Computed values

- h-BN (space group P63/mmc), O–H complex (O_N–H_i), at the measured lattice, charge +1, spin 1/2, about Cs symmetry, nucleus: B with 3 N at 1.43 to 1.45 Å, 2.97 Å from the atom with the most spin, mean of 2 alike: HSE06 ¹¹B nuclear quadrupole coupling eQV_zz/h 3.67 MHz, quadrupolar asymmetry parameter ηQ 0.13, spin density integrated over the atom's Voronoi cell 0.008 electrons, s contribution to the site's PAW-sphere spin magnetisation -0.001 electrons, p-projected spin magnetization within the atom's PAW sphere 0.002 electrons